Calculated properties

Calculations on hexagonal manganese aluminum silicide Mn3Al9Si (P6_3/mmc) with SOGGA (remark: doubtful) yield an E_f of -0.3 eV per atom.
Calculations on Ca2Au2PSb (P3m1) with PET-OMat-S (machine-learned potential) yield an E_f of -0.8 eV per atom.
With rMS-RPBEl, we obtain for Sc4SiGe3 (Cm) (remark: doubtful: it includes the strain energy of another functional's geometry) an E_f of -0.8 eV per atom.
With r2SCAN meta-GGA, we obtain for Hf2Pt2InSb (I-42d) an E_f of -1.1 eV per atom.
Calculations on tetragonal ordered Hf0.5Zr0.5O2 (P4/nbm) with GGA-PBEsol yield an E_f of -3.5 eV per atom.
Calculations on tetragonal Ti-Mn-Co-Rh compound Ti8Mn2CoRh5 (I4/mmm) with r2SCAN meta-GGA (remark: doubtful: it includes the strain energy of another functional's geometry) yield an E_f of -0.6 eV per atom.
With PET-OMat-S+D3(BJ) (machine-learned potential), we obtain for triclinic ordered AlGaSe2Te0.5S0.5 (P1) an E_f of -0.6 eV per atom.
With HSE06 hybrid DFT, we obtain for FeSeO (P21/c) (remark: doubtful: it includes the strain energy of another functional's geometry) an E_f of -0.4 eV per atom.
Calculations on monoclinic Cs2Ga2As2O (C2/m) with SevenNet-l3i5 (machine-learned potential) yield an E_f of -0.8 eV per atom.
Calculations on trigonal La-Fe compound La2Fe3 (P-3m1) with PET-OMat-S (machine-learned potential) (remark: doubtful: it relaxed to a cell whose proportions differ from the given one's by over 8%) yield an E_f of 0.1 eV per atom.
Calculations on trigonal KNaPH (P3m1) with r2SCAN meta-GGA yield an E_f of -0.4 eV per atom.
Calculations on tetragonal Fe-Pt-Pd-Ni compound Fe6PtPdNi2 (P4mm) with GGA-PBEsol yield an E_f of 0.0 eV per atom.
Calculations on trigonal ordered Mg0.5Cd1.5Cu3Ga (P3m1) with GGA-PBEsol yield an E_f of -0.1 eV per atom.
With r²SCAN+rVV10, we obtain for monoclinic PbCdOCl2 (P2_1/c) an E_f of -1.4 eV per atom.
With r2SCAN meta-GGA, we obtain for rhombohedral Mn-Ga compound Mn3Ga4 (R-3m) (remark: doubtful: it includes the strain energy of another functional's geometry) an E_f of -0.1 eV per atom.
With PET-OMAD-S (machine-learned potential), we obtain for orthorhombic ordered ZnP0.5As1.5 (Cmc2_1) an E_f of 0.0 eV per atom.
With vdW-DF, we obtain for trigonal vanadium molybdenum carbide VMoC (P3m1) (remark: doubtful: it includes the strain energy of another functional's geometry) an E_f of -0.3 eV per atom.
Calculations on tetragonal BaIn2Po4 (I422) with PET-MAD-S 1.6 (machine-learned potential) yield an E_f of -0.8 eV per atom.
Calculations on In2GaAl2As5 (C2) with GGA-PBEsol yield an E_f of -0.3 eV per atom.
With GAM, we obtain for Au6In2Bi3Sb (Pm) (remark: doubtful: it includes the strain energy of another functional's geometry) an E_f of 0.1 eV per atom.
With DFT-LDA, we obtain for orthorhombic ordered Sr0.5Ca0.5Ga (Amm2) (remark: doubtful: it includes the strain energy of another functional's geometry) an E_f of -0.5 eV per atom.
With HSE06 hybrid DFT, we obtain for monoclinic chromium aluminum selenide CrAlSe3 (P2_1/m) (remark: doubtful: it includes the strain energy of another functional's geometry) an E_f of -0.9 eV per atom.
With DFT-LDA, we obtain for Ir2S3 (Pbcn) (remark: doubtful: it includes the strain energy of another functional's geometry) an E_f of -0.6 eV per atom. In experiments on it, the formation enthalpy is -234 kJ/mol.
Calculations on BiFeO3 (R-3c) with SCAN (remark: doubtful: it includes the strain energy of another functional's geometry) yield an E_f of -1.3 eV per atom.